Calculated properties

Calculations on an O atom (bonded to 2 In and 1 Ga; 3.39 Å from the defect) at an O vacancy (charge +2; the missing O was bonded to 2 In and 2 Ga; nearest metals Ga at 2.3 Å, In at 2.3 Å, Ga at 2.4 Å, In at 2.6 Å and Ga at 3.4 Å) in a-InGaO (In:Ga = 3:1) with r²SCAN (remark: such values missed their lab check; a learned potential made the glass; includes a lasting rearrangement of the glass) yield a nuclear quadrupole coupling constant C_Q of ¹⁷O of 6.26 MHz and a quadrupole asymmetry parameter η of 0.64.
Calculations on an O atom (bonded to 1 In and 2 Ga; 2.98 Å from the defect) at interstitial H (charge -1; as a hydroxyl; nearest metals Ga at 2.3 Å, Ga at 2.5 Å, Ga at 2.5 Å, Ga at 2.9 Å and In at 3.3 Å) in amorphous In-Ga-Zn oxide (In:Ga:Zn = 1:4:1) with HSE06 on r²SCAN geometries (remark: such values missed their lab check; a learned potential made the glass; metals trap two of the electrons, and in HSE06 such forms are almost never as stable as charge +1; includes a lasting rearrangement of the glass) yield a nuclear quadrupole coupling constant C_Q of ¹⁷O of 5.03 MHz.
Calculations on an O atom (bonded to 4 Zn; 3.04 Å from the defect) at an O vacancy (charge 0; the missing O was bonded to 1 Ga and 3 Zn; nearest metals Zn at 1.4 Å, Ga at 1.7 Å, Zn at 2.5 Å, Zn at 2.7 Å and Zn at 2.8 Å) in amorphous Ga-Zn oxide (Ga:Zn = 1:2) with r²SCAN (remark: such values missed their lab check; a learned potential made the glass) yield a nuclear quadrupole coupling constant C_Q of ¹⁷O of 4.08 MHz and a quadrupole asymmetry parameter η of 0.06.
Calculations on an O atom (bonded to 2 Ga and 1 Zn; 2.65 Å from the defect) at an O vacancy (charge +2; the missing O was bonded to 1 In, 2 Ga and 1 Zn; nearest metals Zn at 2.2 Å, Ga at 2.3 Å, Ga at 2.3 Å, In at 2.5 Å and Ga at 3.3 Å) in amorphous In-Ga-Zn oxide (In:Ga:Zn = 2:3:1) with r²SCAN (remark: such values missed their lab check; a learned potential made the glass; includes a lasting rearrangement of the glass) yield a nuclear quadrupole coupling constant C_Q of ¹⁷O of 5.17 MHz and a quadrupole asymmetry parameter η of 0.86.
Calculations on an O atom (bonded to 3 Ga and 1 Zn; 3.33 Å from the defect) at interstitial H (charge +1; as a hydroxyl; nearest metals Ga at 2.3 Å, Zn at 2.4 Å, Zn at 2.8 Å, Ga at 3.0 Å and Ga at 3.3 Å) in a-GaZnO (Ga:Zn = 5:1) with r²SCAN (remark: such values missed their lab check; a learned potential made the glass) yield a nuclear quadrupole coupling constant C_Q of ¹⁷O of -1.94 MHz and a quadrupole asymmetry parameter η of 0.76.
Calculations on an O atom (bonded to 1 Ga and 2 Zn; 3.33 Å from the defect) at an O vacancy holding one H (charge -1; as H on metal; the missing O was bonded to 2 Ga and 1 Zn; nearest metals Ga at 1.4 Å, Ga at 2.0 Å, Zn at 2.0 Å, Ga at 3.3 Å and Ga at 3.5 Å) in a-GaZnO (Ga:Zn = 1:1) with r²SCAN (remark: such values missed their lab check; a learned potential made the glass; metals trap two of the electrons; includes a lasting rearrangement of the glass) yield a nuclear quadrupole coupling constant C_Q of ¹⁷O of 5.19 MHz and a quadrupole asymmetry parameter η of 0.14.
Calculations on an O atom (bonded to 3 Ga at 1.84 to 1.92 Å) in a-InGaO (In:Ga = 1:5) (defect-free, quenched sample 6) with HSE06 on r²SCAN geometries (remark: such values missed their lab check; a learned potential made the glass) yield a nuclear quadrupole coupling constant C_Q of ¹⁷O of 6.56 MHz.
With LAK on r²SCAN geometries, we obtain for an O atom (bonded to 1 In and 2 Ga; 2.93 Å from the defect) at an O vacancy holding one H (charge -1; as H on metal; the missing O was bonded to 1 In and 2 Ga; nearest metals Ga at 1.6 Å, Ga at 1.6 Å, In at 2.3 Å, In at 3.4 Å and Ga at 3.6 Å) in a-InGaO (In:Ga = 1:1) (remark: such values missed their lab check; a learned potential made the glass; metals trap two of the electrons, and in HSE06 such forms are almost never as stable as charge +1) a nuclear quadrupole coupling constant C_Q of ¹⁷O of 4.60 MHz.
Calculations on an O atom (bonded to 1 In and 2 Ga at 1.82 to 2.06 Å) in a-InGaO (In:Ga = 2:1) (defect-free, quenched sample 6) with r²SCAN (remark: such values missed their lab check; a learned potential made the glass) yield a nuclear quadrupole coupling constant C_Q of ¹⁷O of 4.95 MHz and a quadrupole asymmetry parameter η of 0.40.
Calculations on an O atom (bonded to 2 In and 2 Zn; 3.08 Å from the defect) at an O vacancy holding two H (charge +2; as one H on metal and a hydroxyl; the missing O was bonded to 1 In, 1 Ga and 2 Zn; nearest metals Ga at 1.9 Å, Zn at 2.0 Å, In at 2.6 Å, Ga at 3.3 Å and Zn at 3.5 Å) in amorphous In-Ga-Zn-O (In:Ga:Zn = 1:1:4) with r²SCAN (remark: such values missed their lab check; a learned potential made the glass; the structure isn't a minimum in HSE06; the sign means little, as η is near 1) yield a nuclear quadrupole coupling constant C_Q of ¹⁷O of -2.39 MHz and a quadrupole asymmetry parameter η of 0.98.
With r²SCAN, we obtain for an O atom (bonded to 4 In at 2.07 to 2.31 Å) in a-InZnO (In:Zn = 5:1) (defect-free, quenched sample 6) (remark: such values missed their lab check; a learned potential made the glass) a nuclear quadrupole coupling constant C_Q of ¹⁷O of -2.17 MHz and a quadrupole asymmetry parameter η of 0.74.
Calculations on an O atom (bonded to 2 In, 1 Ga and 1 Zn at 1.86 to 2.38 Å) in amorphous In-Ga-Zn oxide (In:Ga:Zn = 1:2:1) (defect-free, quenched sample 6) with HSE06 on r²SCAN geometries (remark: such values missed their lab check; a learned potential made the glass) yield a nuclear quadrupole coupling constant C_Q of ¹⁷O of -3.70 MHz.
With r²SCAN, we obtain for an O atom (bonded to 1 In and 2 Ga at 1.85 to 2.06 Å) in a-InGaO (In:Ga = 1:2) (defect-free, quenched sample 5) (remark: such values missed their lab check; a learned potential made the glass) a nuclear quadrupole coupling constant C_Q of ¹⁷O of 6.75 MHz and a quadrupole asymmetry parameter η of 0.47.
With r²SCAN, we obtain for an O atom (bonded to 1 In, 1 Ga and 2 Zn; 3.01 Å from the defect) at interstitial H (charge -1; as a hydroxyl; nearest metals Zn at 2.4 Å, Zn at 2.5 Å, In at 2.7 Å, In at 3.0 Å and Zn at 3.1 Å) in amorphous In-Ga-Zn-O (In:Ga:Zn = 5:1:3) (remark: such values missed their lab check; a learned potential made the glass; it may ionize in a larger cell; metals trap two of the electrons, and in HSE06 such forms are almost never as stable as charge +1) a nuclear quadrupole coupling constant C_Q of ¹⁷O of 3.04 MHz and a quadrupole asymmetry parameter η of 0.27.
Calculations on an O atom (bonded to 3 In and 1 Ga at 1.85 to 2.40 Å) in amorphous In-Ga-Zn-O (In:Ga:Zn = 10:1:1) (defect-free, quenched sample 6) with r²SCAN (remark: such values missed their lab check; a learned potential made the glass) yield a nuclear quadrupole coupling constant C_Q of ¹⁷O of -2.76 MHz and a quadrupole asymmetry parameter η of 0.29.
Calculations on an O atom (neighbours Ga at 1.87 Å (which has 4 O), Ga at 1.87 Å (4 O), Zn at 1.92 Å (4 O); 3.9 Å from the defect) at an O vacancy (charge 0; the missing O was bonded to 3 Ga; nearest metals Ga at 1.4 Å, Ga at 2.2 Å, Ga at 2.8 Å, Zn at 3.3 Å and Ga at 3.3 Å) in a-GaZnO (Ga:Zn = 2:1) with LAK on r²SCAN geometries (remark: such values missed their lab check; a learned potential made the glass) yield a nuclear quadrupole coupling constant C_Q of ¹⁷O of 6.71 MHz and a quadrupole asymmetry parameter η of 0.36.
Calculations on an O atom (bonded to 1 In and 3 Zn; 2.92 Å from the defect) at an O vacancy (charge +2; the missing O was bonded to 1 In and 3 Zn; nearest metals Zn at 2.1 Å, Zn at 2.1 Å, In at 2.5 Å, Zn at 2.8 Å and In at 3.3 Å) in a-InZnO (In:Zn = 1:3) with r²SCAN (remark: such values missed their lab check; a learned potential made the glass) yield a nuclear quadrupole coupling constant C_Q of ¹⁷O of -2.75 MHz and a quadrupole asymmetry parameter η of 0.51.
Calculations on an O atom (bonded to 2 In and 1 Zn; to 3 In and 1 Zn without the defect; 1.45 Å from the defect) at interstitial H (charge +1; as a hydroxyl; nearest metals In at 2.5 Å, Ga at 2.6 Å, Zn at 2.6 Å, In at 2.6 Å and In at 2.7 Å) in amorphous In-Ga-Zn oxide (In:Ga:Zn = 3:1:1) with HSE06 on r²SCAN geometries (remark: such values missed their lab check; a learned potential made the glass) yield a nuclear quadrupole coupling constant C_Q of ¹⁷O of 3.34 MHz.
Calculations on an O atom (bonded to 3 In and 1 Zn; 2.84 Å from the defect) at an O vacancy (charge 0; the missing O was bonded to 2 In and 1 Zn; nearest metals In at 1.5 Å, In at 1.9 Å, Zn at 2.1 Å, Zn at 3.6 Å and In at 3.6 Å) in a-InZnO (In:Zn = 2:1) with HSE06 on r²SCAN geometries (remark: such values missed their lab check; a learned potential made the glass; includes a lasting rearrangement of the glass) yield a nuclear quadrupole coupling constant C_Q of ¹⁷O of 2.81 MHz.
Calculations on an O atom (bonded to 2 Ga and 2 Zn; 3.96 Å from the defect) at interstitial H (charge +1; as a hydroxyl; nearest metals In at 2.5 Å, Zn at 2.5 Å, Zn at 2.8 Å, In at 2.9 Å and In at 3.0 Å) in amorphous In-Ga-Zn-O (In:Ga:Zn = 3:2:1) with HSE06 on r²SCAN geometries (remark: such values missed their lab check; a learned potential made the glass) yield a nuclear quadrupole coupling constant C_Q of ¹⁷O of 3.26 MHz.
With r²SCAN, we obtain for an O atom (bonded to 1 In and 3 Zn; to 2 In and 2 Zn without the defect; 3.72 Å from the defect) at an O vacancy (charge 0; the missing O was bonded to 3 In and 1 Zn; nearest metals In at 2.2 Å, In at 2.3 Å, Zn at 2.4 Å, Zn at 3.2 Å and Zn at 3.2 Å) in amorphous In-Ga-Zn-O (In:Ga:Zn = 2:1:3) (remark: such values missed their lab check; a learned potential made the glass; it may ionize in a larger cell; includes a lasting rearrangement of the glass) a nuclear quadrupole coupling constant C_Q of ¹⁷O of -2.00 MHz and a quadrupole asymmetry parameter η of 0.49.
Calculations on an O atom (bonded to 1 Ga and 2 Zn at 1.84 to 1.96 Å) (the lower in coupling of 2 such) in a-GaZnO (Ga:Zn = 1:5) (defect-free, quenched sample 4) with r²SCAN (remark: such values missed their lab check; a learned potential made the glass) yield a nuclear quadrupole coupling constant C_Q of ¹⁷O of 2.65 MHz and a quadrupole asymmetry parameter η of 0.24.
With r²SCAN, we obtain for an O atom (bonded to 3 Ga; 3.20 Å from the defect) at an O vacancy holding two H (charge +2; as one H on metal and a hydroxyl; the missing O was bonded to 3 Ga; nearest metals Ga at 1.8 Å, Ga at 1.9 Å, Ga at 2.3 Å, Ga at 3.0 Å and Ga at 3.7 Å) in amorphous Ga2O3 (remark: such values missed their lab check; a learned potential made the glass) a nuclear quadrupole coupling constant C_Q of ¹⁷O of 4.76 MHz and a quadrupole asymmetry parameter η of 0.81.
Calculations on an O atom (bonded to 1 In, 1 Ga and 2 Zn at 1.88 to 2.23 Å) in amorphous In-Ga-Zn-O (In:Ga:Zn = 2:1:2) (defect-free, quenched sample 5) with r²SCAN (remark: such values missed their lab check; a learned potential made the glass) yield a nuclear quadrupole coupling constant C_Q of ¹⁷O of -2.32 MHz and a quadrupole asymmetry parameter η of 0.47.